Simulation summary

[r2SCAN+rVV10] ZrPoS (P3m1): reflectance (450 nm) = 33 %, reflectance (550 nm) = 31 %, reflectance (633 nm) = 38 %, reflectance (650 nm) = 40 %
[r²SCAN] YHf5 (P-62m): field gradient Vzz (Y) = 4.93 ×10²¹ V/m², field gradient's asymmetry (Y) = 0.00